Simulation summary

Ti₃NbO₈ (C2/m, #12) by r2SCAN+U => bulk modulus 225 GPa
ZnAu₂F₁₂ (C2/c, #15) by r²SCAN => elastic constant (C11) 66.3 GPa, elastic constant (C12) 27.7 GPa, elastic constant (C13) 21.3 GPa, elastic constant (C22) 47.2 GPa, elastic constant (C23) 14.5 GPa, elastic constant (C33) 43.0 GPa
NaSbTeS (R3m, #160) by r2SCAN + SOC => valence spin splitting 160 meV, conduction spin splitting 26 meV, conduction spin splitting coefficient α 0.82 eV Å
TaNbMo₃ (C2/m, #12) by r²SCAN => states at Fermi level with spin-orbit coupling 0.50 per eV per atom